MnFeSn4 (space group I422) / DFT (PBEsol) / density ρ: 8.803 g/cm3 / average distance from each atom to its closest neighbor: 2.719 Å / cell length a: 6.467 Å / c-axis lattice parameter: 5.282 Å / mean bond length between the Sn site and its 15 nearest neighbours: 3.160 Å
GaTe, sheet, +0.75% uniaxial strain along a shortest lattice vector / PBE+D3 / calculated minimum vertical band gap: 1.950 eV
intermetallic Fe$_2$Co$_3$Ag$_3$ (space group Pmmm, #47) / MACE-MPA-0 (machine-learned potential) / cell volume per atom: 13.9 Å³ per atom
TaInS$_2$Se$_2$ (space group Pm, #6) / PET-MAD-S 1.6+D3(BJ) (machine-learned potential) / lowest zone-center optical phonon frequency (negative if imaginary): -60.49 cm-1